rev-vdW-DF2 run on ordered W0.5Mo0.5S1.5Te0.5 [#6] finished: hole mass (harmonic mean over directions) = 0.965 m_e, shear modulus (Hill average) = 34.17 GPa, Young's modulus (Hill average) = 83.60 GPa, Poisson's ratio (Hill average) = 0.223
LDA (VWN) run on Sc2Ge2SeS4 [P3m1] finished: hole mass (harmonic mean over directions) = 0.727 m_e
r²SCAN run on BN [#42], free-standing 2D crystal, 4 monolayers finished: hole mass (harmonic mean over directions) = 0.736 m_e
TPSS run on ordered HfSi0.5Ge0.5O4 [#2] finished: hole mass (harmonic mean over directions) = 1.981 m_e
GGA-PBEsol run on ordered ZnHf0.25Zr0.75O3 [#146] finished: hole mass (harmonic mean over directions) = 2.815 m_e, energy of mixing from ZnZrO3 and ZnHfO3 in the R3c structure = 0.362 meV/atom
GGA-PBEsol run on CsMgBr3 [R-3m] finished: hole mass (harmonic mean over directions) = 1.159 m_e
LAK run on Bi3Sb3Se8S, free-standing 2D crystal finished: hole mass (harmonic mean over directions) = 1.120 m_e
vdW-DF-cx run on NbNO [#12] (remark: doubtful) finished: hole mass (harmonic mean over directions) = 1.732 m_e
r²SCAN run on YLu3O6 [Cm] finished: hole mass (harmonic mean over directions) = 0.963 m_e, highest zone-centre vibration of the computed cell = 621.4 cm⁻¹, energy of mixing from Y2O3 and Lu2O3 in the P-3m1 structure = 1.812 meV/atom
r²SCAN run on Lu2S3 [#167] finished: hole mass (harmonic mean over directions) = 0.550 m_e
r²SCAN+D3(BJ) run on ordered Sn0.75Si0.25S0.25Se1.75 [#1] (remark: doubtful) finished: hole mass (harmonic mean over directions) = 0.651 m_e
LDA run on CdPSe3 [#148], free-standing 2D crystal, 2 monolayers finished: hole mass (harmonic mean over directions) = 0.553 m_e
revPBE+D3 run on ordered BeCd0.5Zn0.5Te2 [#8] finished: hole mass (harmonic mean over directions) = 0.303 m_e
GGA-PBE run on Sn2Ge2Te3Se [Cm] (remark: doubtful: the gap is so narrow that the bands may be inverted) finished: hole mass (harmonic mean over directions) = 0.324 m_e
LAK run on ScGa2AlO6 [R3] (remark: doubtful) finished: hole mass (harmonic mean over directions) = 2.497 m_e
GGA-PBEsol run on ordered Sn1.5Ge0.5SiN4 [#6] (remark: doubtful) finished: hole mass (harmonic mean over directions) = 1.493 m_e
GGA-PBE run on BaSrNF [#160] (remark: doubtful) finished: hole mass (harmonic mean over directions) = 3.752 m_e
r²SCAN+D3(BJ) run on GeS2 [#137], free-standing 2D crystal, 4 monolayers (remark: doubtful) finished: hole mass (harmonic mean over directions) = 0.693 m_e
revTPSS run on HfGeZrTiO8 [#3] (remark: doubtful) finished: hole mass (harmonic mean over directions) = 2.194 m_e
PBE+D3(BJ) run on WSTe [P-3m1] (remark: doubtful: the gap is so narrow that the bands may be inverted) finished: hole mass (harmonic mean over directions) = 0.677 m_e
LDA run on Pb2TiSnO6 [#38] (remark: doubtful) finished: hole mass (harmonic mean over directions) = 0.665 m_e
RPBE+D3 run on BiSbSeTe2 [R3m], sheet, 1 layer finished: hole mass (harmonic mean over directions) = 0.537 m_e
rev-vdW-DF2 run on Bi2S3 [#12] finished: hole mass (harmonic mean over directions) = 0.959 m_e
GLLB-SC run on Mg3Se2S [#36] finished: hole mass (harmonic mean over directions) = 0.761 m_e